Computed values

EuIrSi3 (space group I4mm) / r²SCAN / thermal expansion at 300 K (a): 11.9 ppm/K / thermal expansion at 300 K (b): 11.9 ppm/K / thermal expansion at 300 K (c): 5.6 ppm/K
Nb5Si3 (space group I4/mcm) / r²SCAN / thermal expansion at 300 K (a): 5.8 ppm/K / thermal expansion at 300 K (b): 5.8 ppm/K / thermal expansion at 300 K (c): 6.2 ppm/K; vs observed: linear thermal expansion coefficient 7.3 10⁻⁶/K, linear thermal expansion coefficient 4.6 10⁻⁶/K (β, tetragonal, along c)
YAu₂Si₂ (space group I4/mmm, no. 139) / r²SCAN / thermal expansion at 300 K (a): 18.5 ppm/K / thermal expansion at 300 K (b): 18.5 ppm/K / thermal expansion at 300 K (c): 6.5 ppm/K
Mg3V2O8 (space group Cmce) / r²SCAN / thermal expansion at 300 K (a): 13.0 ppm/K / thermal expansion at 300 K (b): 5.3 ppm/K / thermal expansion at 300 K (c): 6.5 ppm/K
NASICON-type AgTi₂(PO₄)₃ / r²SCAN / thermal expansion at 300 K (a): -6.2 ppm/K / thermal expansion at 300 K (b): -6.2 ppm/K / thermal expansion at 300 K (c): 12.9 ppm/K
MgZnSn₂As₄ (space group I-4, no. 82) / r2SCAN+rVV10 / thermal expansion at 300 K (a): 5.4 ppm/K / thermal expansion at 300 K (b): 5.4 ppm/K / thermal expansion at 300 K (c): 4.6 ppm/K
BaTi₆O₁₃ (space group P-1, no. 2) / r²SCAN / thermal expansion at 300 K (a): 10.4 ppm/K / thermal expansion at 300 K (b): 7.4 ppm/K / thermal expansion at 300 K (c): 8.7 ppm/K
Ba₃Si₄ (space group P4₂/mnm, no. 136) / r²SCAN / thermal expansion at 300 K (a): 18.2 ppm/K / thermal expansion at 300 K (b): 18.2 ppm/K / thermal expansion at 300 K (c): 2.5 ppm/K
Nb₃AsTe₃ (space group P6₃/m, no. 176) / r²SCAN / thermal expansion at 300 K (a): 7.6 ppm/K / thermal expansion at 300 K (b): 7.6 ppm/K / thermal expansion at 300 K (c): 16.0 ppm/K
HfNi₂Si₂ (space group I4/mmm, no. 139) / r²SCAN / thermal expansion at 300 K (a): 13.4 ppm/K / thermal expansion at 300 K (b): 13.4 ppm/K / thermal expansion at 300 K (c): 0.2 ppm/K
LaFeGe₃ (space group I4mm, no. 107) / r²SCAN / thermal expansion at 300 K (a): 16.0 ppm/K / thermal expansion at 300 K (b): 16.0 ppm/K / thermal expansion at 300 K (c): 9.6 ppm/K
Ce₂RhIn₈ (space group P4/mmm, no. 123) / r²SCAN / thermal expansion at 300 K (a): 13.8 ppm/K / thermal expansion at 300 K (b): 13.8 ppm/K / thermal expansion at 300 K (c): 14.5 ppm/K
BaCu₂S₂ (space group Pnma, no. 62) / r²SCAN / thermal expansion at 300 K (a): 16.7 ppm/K / thermal expansion at 300 K (b): 26.0 ppm/K / thermal expansion at 300 K (c): 25.0 ppm/K
AgInS₂ (space group R-3m, no. 166) / r²SCAN / thermal expansion at 300 K (a): 14.0 ppm/K / thermal expansion at 300 K (b): 14.0 ppm/K / thermal expansion at 300 K (c): 35.0 ppm/K
BaLaAlO₄ (space group P2₁2₁2₁, no. 19) / r²SCAN / thermal expansion at 300 K (a): 8.7 ppm/K / thermal expansion at 300 K (b): 13.6 ppm/K / thermal expansion at 300 K (c): 9.8 ppm/K
hexagonal ZrO (space group P-62m) / r²SCAN / thermal expansion at 300 K (a): 5.5 ppm/K / thermal expansion at 300 K (b): 5.5 ppm/K / thermal expansion at 300 K (c): 8.3 ppm/K
2H-MoS₂ / r2SCAN+rVV10 / thermal expansion at 300 K (a): 6.0 ppm/K / thermal expansion at 300 K (b): 6.0 ppm/K / thermal expansion at 300 K (c): 8.1 ppm/K; vs observed: linear thermal expansion coefficient 1.9 10⁻⁶/K (hexagonal, in the basal plane, 300 to 1000 K), linear thermal expansion coefficient 8.65 10⁻⁶/K (hexagonal, along c, 300 to 1000 K)
melilite-type Sr₂MnSi₂O₇ / r2SCAN+U / thermal expansion at 300 K (a): 8.0 ppm/K / thermal expansion at 300 K (b): 8.0 ppm/K / thermal expansion at 300 K (c): 13.0 ppm/K
Sr₅V₃O₁₃ (space group P6₃/m, no. 176) / r²SCAN / thermal expansion at 300 K (a): 13.8 ppm/K / thermal expansion at 300 K (b): 13.8 ppm/K / thermal expansion at 300 K (c): 6.6 ppm/K
Nb2GaC MAX phase (space group P63/mmc) / r²SCAN / thermal expansion at 300 K (a): 6.8 ppm/K / thermal expansion at 300 K (b): 6.8 ppm/K / thermal expansion at 300 K (c): 7.1 ppm/K
Sr₂Bi (space group I4/mmm, no. 139) / r2SCAN+rVV10 / thermal expansion at 300 K (a): 22.0 ppm/K / thermal expansion at 300 K (b): 22.0 ppm/K / thermal expansion at 300 K (c): 12.9 ppm/K
Ta₃B₂ (space group P4/mbm, no. 127) / r²SCAN / thermal expansion at 300 K (a): 5.2 ppm/K / thermal expansion at 300 K (b): 5.2 ppm/K / thermal expansion at 300 K (c): 4.6 ppm/K
SrCuO2 (space group Cmcm) / r²SCAN / thermal expansion at 300 K (a): 19.5 ppm/K / thermal expansion at 300 K (b): 4.1 ppm/K / thermal expansion at 300 K (c): 10.7 ppm/K
RhIn3 (space group P42/mnm) / r²SCAN / thermal expansion at 300 K (a): 10.5 ppm/K / thermal expansion at 300 K (b): 10.5 ppm/K / thermal expansion at 300 K (c): 8.0 ppm/K